First-principles data

Q: What does r2SCAN give for Ba8In2Ge (space group C2/m)?
A: The local magnetic moment on In is -0.07 Bohr magnetons and the local magnetic moment on Ge is -0.10 Bohr magnetons.

Q: What does r²SCAN+U give for CuTi(PO4)2 (space group P21/m, no. 11)?
A: The per-atom electron population of the occupied Cu(3d) states is 9.2, the mean energy of the filled copper 3d states measured from the valence band edge is -2.90 eV, the per-atom electron population of the occupied Ti(3d) states is 1.9, the mean energy of the filled titanium 3d states measured from the valence band edge is -3.67 eV, the per-atom electron population of the occupied P(3p) states is 1.0 and the mean energy of the filled phosphorus 3p states measured from the valence band edge is -5.22 eV.